Calculations on the reaction O-[C6H12BO2]* + MoCl5 → O-MoCl4* + [C6H12BO2]Cl at a full inhibitor layer of pinacolborane (bound by HBpin + H* → BC6H12O2* + H2; 2.8 per nm²) on amorphous SiO2 surface with an OH density of 4.1 nm⁻² (1.45 nm² of surface per supercell) with r2SCAN+rVV10 (remark: one patch of a glass that a learned potential made; the reference layer relaxed to a lower form; the slab has a lower form) yield a Bader charge of the reacting O atom at the transition state of -1.39 e, a Bader charge of the reacting B atom at the transition state of 2.30 e, a Bader charge of the reacting Mo atom at the transition state of 2.19 e and a Bader charge of the reacting Cl atom at the transition state of -0.62 e.